Computed values

Si0.5Ge0.5(100)-(2×1), with one H on each dimer atom, surface Ge atom (bonded to H and 2 Ge, and to Si of the adsorbate; 0.1 Å above the adsorbate-free surface's top heavy atom) beside reacted SiF2 (inserted into a surface Ge-Si bond), coverage 0.82 per nm² by PBEsol ΔSCF on r²SCAN+rVV10 geometries (remark: its lab check passed, but had no case like this; one random arrangement of the alloy; a 3p hole stands in for the 3d one; other products may be lower) → core-level Ge 3d5/2 binding energy (from the vacuum level of the adsorbate-free surface, calibrated to one measured line) 33.91 eV, core-level Ge 3d5/2 binding-energy shift (relative to the substrate's own line) 0.22 eV
SiMe3(NHSiMe3) adsorbed on Si(100)-(2×1), with one NH2 and one H on each dimer, and every NH2 on the same side of the row, coverage 0.85 per nm², intact by ωB97M-V//r²SCAN+rVV10 (remark: not checked against measurements) → adsorption energy (negative if bound) -0.70 eV
gas-phase reaction NbCl5(OH2) → NbCl5 + H2O by a collision-limit estimate on ωB97M-V//PBE0-D3(BJ) (remark: not checked against measurements) → log10 of an upper bound on the high-pressure rate constant in s⁻¹ (200 °C) 9.4, log10 of an upper bound on the high-pressure rate constant in s⁻¹ (300 °C) 10.6, log10 of an upper bound on the high-pressure rate constant in s⁻¹ (400 °C) 11.4
Σ13 (320) twin boundary in B20 CoSi by DFT (r2SCAN) (remark: not checked against measurements) → grain boundary energy 1.446 J/m², excess volume per area 0.27 Å
a-SiO$_{2}$ (4.1 OH/nm²), reaction MoOF4 → MoOF3* + F* (opening one of the surface's Si-O bonds), 1.45 nm² surface unit cell by optB88-vdW//r²SCAN+rVV10 (remark: r2SCAN+rVV10 missed its lab check on barriers; one patch of a glass that a learned potential made; the slab has a lower form) → activation barrier (from the adsorbed state) 0.75 eV, transition-state energy (relative to the separated reactants) -0.23 eV
Ca$_{2}$Ge$_{3}$Li (Pnnm, No. 58), r²SCAN meta-GGA geometry, axes labelled b, a, c from longest to shortest by DFT (r2SCAN) → mean Fermi velocity 6.11 ×10⁵ m/s
aqueous cleavage of the Si-O bond of Si(OH)2-O in the ring Si(OH)2O(SiH2O)4 (a cluster model of SiO2) by water, extra explicit H2O: 3, medium: pure water, mechanism: associative by ωB97M-V/C-PCM//B3LYP-D4 (remark: this method missed its lab check) → Gibbs energy barrier at 25 °C (largest rise from the reactants or any minimum reached first) 90.3 kJ/mol, log10 of the Eyring rate per bond in s⁻¹ (25 °C, in pure water) -3.0
a free-standing (-201) film of 4 cation layers cut from β (C2/m) Ga2O3, indexed on a 12.2 × 3.0 × 5.8 Å cell, bare by r²SCAN+rVV10 (remark: not checked against measurements; the film left that phase as it relaxed, and what it became depends on the search) → spacing between cation layers 1 and 2 (counted from the surface, mean of both faces) 1.352 Å, spacing between cation layers 2 and 3 (counted from the surface, mean of both faces) 3.230 Å